Computed values

## BaCuTiSe3 (space group Cmcm)
DFT-r2SCAN results
hole mass (along a): 1.3 m_e
hole mass (along c): 5.3 m_e
hole mass (along b): 16 m_e

## TiCrCo2 (space group P4/mmm)
DFT-r2SCAN results
volume: 12.4 Å³ per atom

## PbYIO6 (space group P-31c)
DFT-r2SCAN results
computed band gap: 2.40 eV

## Rb2(O2)F2 (space group P2_1/c)
DFT-r2SCAN results
mean Bader charge (Rb): 0.89 e
mean Bader charge (O): -0.01 e
mean Bader charge (F): -0.88 e

## AgCuCr4Se8 (space group F-43m)
DFT-r2SCAN results
magnetic moment: 0.76 μB per atom

## V2Si4O11 (space group P-1)
r2SCAN+U results
gap slope with pressure: 5.5 meV/GPa
computed gap slope with log volume: -0.48 eV
computed least direct gap slope with log volume: -0.53 eV
log moment slope with log volume: 0.12
hydrostatic bulk modulus: 86.9 GPa

## Na2BaCuV2O8 (space group C2/c)
r2SCAN+U results
field gradient Vzz (V): 1.28 ×10²¹ V/m²
field gradient's asymmetry (V): 0.93
quadrupole coupling size (V): 1.61 MHz
highest NQR line (V): 0.313 MHz

## Sc5Ti5Sn6 (space group Amm2)
DFT-r2SCAN results
plasma frequency: 1.58 eV
rms Fermi velocity: 2.03 ×10⁵ m/s
resistivity times mean free path: 42.4 ×10⁻¹⁶ Ω m²
lowest plasma frequency: 1.31 eV
highest plasma frequency: 1.84 eV
resistivity times mean free path along best axis: 34.5 ×10⁻¹⁶ Ω m²